First-principles data

- Ge+Ti co-substituted ZrO<sub>2</sub> with the tetragonal P42/nmc structure (cation-site fractions: 3.12% Ge, 3.12% Ti), σ = 0, single SQS configuration, Zr<sub>30</sub>GeTiO<sub>64</sub>: r2SCAN+rVV10 mass per unit volume 6.018 g/cc
- In-doped wurtzite AlN with In on 16.7% of cation sites, (0001) epitaxial film, +1% biaxial strain, alloy modeled by one Al<sub>40</sub>In<sub>8</sub>N<sub>48</sub> SQS: r2SCAN+rVV10 mass per unit volume 4.099 g/cc, effective frequency of polar phonons polarized perpendicular to c 615 1/cm, ω<sub>eff</sub>,∥ of the polar phonons (∥ c) 570 1/cm
- HfSi [#62], vacancies created by randomly removing Si atoms, concentration 12% on the silicon sublattice, 6.2 per 100 sites overall: DFT-PBEsol mass per unit volume 10.3 g/cc, (V − V<sub>perfect</sub>)/V<sub>perfect</sub> at equal number of lattice sites (uncertainty ≥ 0.5 pp) -1.6 %
- solid Zn(C10H22N2)Cl2 (C10H22N2 has SMILES CN(C)C1CCCCC1N(C)C), molecular crystal, space group P21/c, 4 formula units per primitive cell, an ordered model of a disordered crystal: rev-vdW-DF2 volumetric mass density 1.448 g/cc, lattice constant along the unique axis 14.454 angstrom
- Cu [#225], Ru randomly substituted for Cu, c = 2.9/100 per lattice site: DFT-PBEsol mass per unit volume 9.42 g/cc, (V − V<sub>perfect</sub>)/V<sub>perfect</sub> at equal number of lattice sites (uncertainty ≥ 0.5 pp) 1.1 %
- Rh [Fm-3m], randomly placed interstitial H atoms, 5.8 per 100 lattice sites: DFT-PBEsol mass per unit volume 12.6 g/cc, (V − V<sub>perfect</sub>)/V<sub>perfect</sub> at equal number of lattice sites (uncertainty ≥ 0.5 pp) 1.1 %
- tetragonal (P42/nmc) HfO2 with Mo on 12.5% of the cation sites and compensating vacancies on 6.25% of the cation sites, stress-free, one quasi-random Hf26Mo4O64 cell: r2SCAN+rVV10 (remark: the tetragonal cell is distorted, and is tetragonal only on average) mass per unit volume 9.451 g/cc, effective frequency of the polar phonons 238 1/cm
- Sc-doped wurtzite GaN with Sc on 41.7% of cation sites, (0001) epitaxial film, -3% biaxial strain, alloy modeled by one Ga<sub>28</sub>Sc<sub>20</sub>N<sub>48</sub> SQS: r2SCAN+rVV10 mass per unit volume 5.025 g/cc, effective frequency of polar phonons polarized perpendicular to c 561 1/cm, ω<sub>eff</sub>,∥ of the polar phonons (∥ c) 512 1/cm
- wurtzite-type AlN with B substituting 16.7% of the cations in c-axis-oriented columns, variable-cell relaxation to zero stress, Al<sub>40</sub>B<sub>8</sub>N<sub>48</sub> supercell: r2SCAN+rVV10 mass per unit volume 3.337 g/cc, effective frequency of polar phonons polarized perpendicular to c 679 1/cm, ω<sub>eff</sub>,∥ of the polar phonons (∥ c) 634 1/cm
- solid Sn(C10H22Se2)Cl4 (C10H22Se2 has SMILES CCCC[Se]CC[Se]CCCC), molecular solid, space group: C2/c, formula units per primitive cell: 2: rev-vdW-DF2 volumetric mass density 2.059 g/cc, lattice constant along the unique axis 11.768 angstrom, lowest optical phonon frequency at Γ 17 1/cm
- wurtzite AlN with Mg on 8.33% of the cation sites and Zr on 8.33% of the cation sites, stress-free, one quasi-random Al40Mg4Zr4N48 cell: r2SCAN+rVV10 mass per unit volume 3.508 g/cc, effective frequency of polar phonons polarized perpendicular to c 637 1/cm, ω<sub>eff</sub>,∥ of the polar phonons (∥ c) 544 1/cm
- tetragonal (P42/nmc) HfO2 with Ti on 6.25% of the cation sites, clamped to the polar phase's (001) plane at -2% biaxial strain, in its own lowest orientation, one quasi-random Hf30Ti2O64 cell: r2SCAN+rVV10 (remark: the tetragonal cell is distorted, and is tetragonal only on average) mass per unit volume 10.244 g/cc, effective frequency of the polar phonons 263 1/cm
- polar orthorhombic (Pca21) ZrO2 with Al on 12.5% of the cation sites, Ti on 6.25% of the cation sites and compensating vacancies on 3.12% of the O sites, stress-free, one quasi-random Zr26Al4Ti2O62 cell: r2SCAN+rVV10 mass per unit volume 5.564 g/cc, effective frequency of the polar phonons 304 1/cm
- tetragonal polymorph of HfO<sub>2</sub> (P42/nmc) with silicon replacing 6.25% of the host cations, epitaxially strained to the (001) plane of the polar phase at 0% biaxial strain, in its own lowest-energy orientation, single Hf<sub>30</sub>Si<sub>2</sub>O<sub>64</sub> SQS: r2SCAN+rVV10 (remark: the tetragonal cell is distorted, and is tetragonal only on average) mass per unit volume 10.113 g/cc, effective frequency of the polar phonons 258 1/cm
- cation-anion co-doped m-ZrO<sub>2</sub> (P21/c), Nb on 6.25% of cation sites, N on 3.12% of anion sites, σ = 0, single SQS configuration, Zr<sub>30</sub>Nb<sub>2</sub>O<sub>62</sub>N<sub>2</sub>: r2SCAN+rVV10 mass per unit volume 5.858 g/cc, effective frequency of the polar phonons 349 1/cm
- TiSi2 [Fddd], randomly placed interstitial H atoms, 6.2 per 100 lattice sites: DFT-PBEsol mass per unit volume 4.14 g/cc, (V − V<sub>perfect</sub>)/V<sub>perfect</sub> at equal number of lattice sites (uncertainty ≥ 0.5 pp) 1.2 %
- tetragonal polymorph of Hf<sub>0.5</sub>Zr<sub>0.5</sub>O<sub>2</sub> (P42/nmc) with germanium replacing 6.25% of the host cations, epitaxially strained to the (001) plane of the polar phase at -1% biaxial strain, in its own lowest-energy orientation, single Hf<sub>15</sub>Zr<sub>15</sub>Ge<sub>2</sub>O<sub>64</sub> SQS: r2SCAN+rVV10 mass per unit volume 8.209 g/cc, effective frequency of the polar phonons 202 1/cm
- (Ca, V)-codoped w-AlN with Ca on 8.33% and V on 4.17% of cation sites, σ = 0, single SQS configuration, Al<sub>42</sub>Ca<sub>4</sub>V<sub>2</sub>N<sub>48</sub>: r2SCAN+rVV10 mass per unit volume 3.285 g/cc, effective frequency of polar phonons polarized perpendicular to c 625 1/cm, ω<sub>eff</sub>,∥ of the polar phonons (∥ c) 565 1/cm
- tetragonal polymorph of HfO<sub>2</sub> (P42/nmc) with cerium replacing 6.25% of the host cations, epitaxially strained to the (111) plane of the polar phase at -2% biaxial strain, in its own lowest-energy orientation, single Hf<sub>30</sub>Ce<sub>2</sub>O<sub>64</sub> SQS: r2SCAN+rVV10 (remark: the tetragonal cell is distorted, and is tetragonal only on average) mass per unit volume 10.022 g/cc, effective frequency of the polar phonons 282 1/cm
- NZr [#225], O randomly substituted for N, concentration 12% on the nitrogen sublattice, 5.8 per 100 sites overall: DFT-PBEsol mass per unit volume 7.41 g/cc, (V − V<sub>perfect</sub>)/V<sub>perfect</sub> at equal number of lattice sites (uncertainty ≥ 0.5 pp) 0.0 %
- AlRh [#221], Rh randomly substituted for Al, concentration 12% on the aluminum sublattice, 6.1 per 100 sites overall: DFT-PBEsol mass per unit volume 8.71 g/cc, (V − V<sub>perfect</sub>)/V<sub>perfect</sub> at equal number of lattice sites (uncertainty ≥ 0.5 pp) 1.2 %
- Y+Ta co-substituted HfO<sub>2</sub> with the tetragonal P42/nmc structure (cation-site fractions: 12.5% Y, 12.5% Ta), σ = 0, single SQS configuration, Hf<sub>24</sub>Y<sub>4</sub>Ta<sub>4</sub>O<sub>64</sub>: r2SCAN+rVV10 (remark: the tetragonal cell is distorted, and is tetragonal only on average) mass per unit volume 9.908 g/cc, effective frequency of the polar phonons 207 1/cm
- wurtzite Al<sub>0.75</sub>Sc<sub>0.25</sub>N with 4.17% of the anions replaced by P, σ = 0, single SQS configuration, Al<sub>36</sub>Sc<sub>12</sub>P<sub>2</sub>N<sub>46</sub>: r2SCAN+rVV10 mass per unit volume 3.327 g/cc, effective frequency of polar phonons polarized perpendicular to c 602 1/cm, ω<sub>eff</sub>,∥ of the polar phonons (∥ c) 506 1/cm
- Mg-doped polar orthorhombic HfO<sub>2</sub> (Pca2₁) with Mg on 3.12% of cation sites and charge-compensating vacancies on 1.56% of O sites, (111) epitaxial film, -2% biaxial strain, alloy modeled by one Hf<sub>31</sub>MgO<sub>63</sub> SQS: r2SCAN+rVV10 mass per unit volume 10.519 g/cc, effective frequency of the polar phonons 322 1/cm